Calculated properties

Crystal, Symmetry, Method, "Electrons per atom (filled shells, Y 4d)", "Electrons per atom (filled shells, S 3p)", "Band centre from the Fermi level (filled shells, S 3p) [eV]"
MgY4S5, I4/m, r2SCAN meta-GGA, 2.2, 4.8, -5.52